First-principles data

When SrRu₂GeAs (I4mm, No. 107) is calculated with HSE06, the volume is 19 Å^3/atom.
We ran SevenNet-l3i5 (machine-learned potential) on calcium disulfide (CaS₂) (Cmcm, No. 63) and found that its volume is 24 Å^3/atom.